First-principles data

compound; case; method; remark; result
gaseous SiFCl2; name: dichlorofluorosilyl radical; PBE0-D3(BJ)//ωB97X-D3(BJ); not checked against measurements; "VIE 9.60 eV; VEA 1.71 eV; vertical detachment energy of the anion 3.54 eV"
gaseous TaF(NH2); name: amidofluorotantalum; PBE0-D3(BJ)//ωB97X-D3(BJ); "not checked against measurements; a ground state's spin is unsure"; "VIE 7.32 eV; adiabatic ionization energy (AIE) 7.12 eV; VEA 0.62 eV; adiabatic electron affinity E_ea 0.68 eV; vertical detachment energy of the anion 0.89 eV"
gaseous InCl(OMe); name: chloro(methoxo)indium; r2SCAN-D4//ωB97X-D3(BJ); not checked against measurements; "VIE 8.63 eV; adiabatic ionization energy (AIE) 7.89 eV; VEA 2.20 eV; adiabatic electron affinity E_ea 2.83 eV; vertical detachment energy of the anion 3.17 eV"
gaseous TiOCl2; name: dichlorooxotitanium; PBE0-D3(BJ)//ωB97X-D3(BJ); not checked against measurements; "VIE 11.41 eV; adiabatic ionization energy (AIE) 10.96 eV; VEA 2.25 eV; adiabatic electron affinity E_ea 2.52 eV; vertical detachment energy of the anion 2.84 eV"